Calculated properties

| crystal | symmetry | case | method | remark | result |
|---|---|---|---|---|---|
| double perovskite La2O6TiZn | - | (010)-oriented surface, t_film = 8.4 Å | HSE06 hybrid DFT | - | ionisation energy 6.67 eV |
| L10 CoPt | P4/mmm | Sb(Co), substitution level 1/16 | DFT (PBEsol) | - | substitution energy 0.04 eV |
| Y5PdCu4 | P4/mmm | (110) surface, 7.3 Å film | r2SCAN meta-GGA | - | average nearest-neighbor distance ⟨dNN⟩ 2.903 Å; vertical distance between the film's topmost and bottommost nuclei 4.958 Å; separation of the closest pair of atoms 2.813 Å |
| AuAg2 | Immm | (100) surface, 8.5 Å film | DFT (PBEsol) | doubtful | E_vac − EF 4.52 eV |
| CGe6Si7 | R3 | B(Si) (site 2 of 3), substitution level 1/14 | r2SCAN meta-GGA | - | substitution energy 1.31 eV |
| Pt4S3Se5 | - | Sb(Pt) (site 3 of 4) in a sheet, substitution level 1/12 | BEEF-vdW | - | calculated max. energy gap near EF 1.234 eV; calculated HOMO-LUMO energy gap ΔEHL 0.000 eV |
| Al2CaO4 | P2_1/m | (010)-oriented surface, t_film = 9.4 Å | DFT (PBEsol) | - | E_surf 1.04 J/m^2 |
| La2Mg3Zn3 | R3m | Ga(Zn) (site 1 of 3), substitution level 1/12 | PET-OMat-S (machine-learned potential) | - | substitution energy -0.35 eV |
| MoS3SeW | Imm2 | V(W)^0, calculated in a cell of 24 atoms | r²SCAN+D3(BJ) | - | mean outward NN displacement Δr around the defect 0.008 Å; displacement d_max of the most displaced host atom 0.452 Å |
| ZrMnFeP2 | I-4m2 | - | r2SCAN meta-GGA | - | lattice parameter a 3.775 Å; lattice parameter c 9.028 Å |
| I2O4Pb3Te | Amm2 | (010)-oriented surface, t_film = 8.6 Å | r2SCAN meta-GGA | - | CBM depth below vacuum 4.72 eV |
| C5GeSi6 | C222 | - | DD-r²SCANH | - | calculated max. energy gap near EF 1.020 eV; calculated HOMO-LUMO energy gap ΔEHL 1.020 eV |
| Al3As2InSb2 | R3m | - | MACE-MPA-0+D3(BJ) (machine-learned potential) | - | lowest optical phonon frequency at Γ (imaginary shown as negative) 38.65 cm^-1 |
| Cl7Nb3Te | - | V(Cl)^0 (site 3 of 3) in a sheet, calculated in a cell of 33 atoms | DFT-LDA | doubtful | CBM depth below vacuum 5.00 eV |
| SiGe5O12 | Cm | - | DFT (PBEsol) | - | atomic volume 14.8 Å^3/atom |
| NbPd14Sc | P4/mmm | Li(Pd) (site 2 of 5), substitution level 1/28 | PET-OMat-S (machine-learned potential) | - | substitution energy -1.26 eV |
| IrPt8 | I4/mmm | - | DFT (PBEsol) | - | bulk modulus 298 GPa |
| HfNbNi2Si4 | P4mm | - | DFT-LDA | doubtful | maximum atom-resolved spin moment 0.000 Bohr magnetons |
| Rh2Ti | - | (010)-oriented film, around 8 Å in thickness | HISS | - | E_vac − EF 4.21 eV |
| C4MoSi2Ta | P3m1 | Sc(Mo), substitution level 1/4 | rev-vdW-DF2 | doubtful: it includes the strain energy of another functional's geometry | substitution energy -1.22 eV |
| CsCuSe4 | P212121 | neutral Cu interstitial, 48-atom cell, from the pure elements | PET-OMat-S (machine-learned potential) | - | E_form 0.53 eV |
| Pt5Se9Te | P1 | - | r²SCAN+rVV10 | - | D(E) averaged from about 0.4 eV below to about 0.4 eV above EF 0.249 states/eV per atom |
| PtSe4V | - | freestanding sheet | HSE06 hybrid DFT | doubtful | CBM depth below vacuum 4.53 eV |
| Pd2PtRu3Si3 | Pm | V(Ru)^0 (next to 3 Pd, 2 Pt, 3 Ru and 5 Si), 36-atom supercell, referenced to the pure elements | r2SCAN meta-GGA | - | E_form 0.51 eV |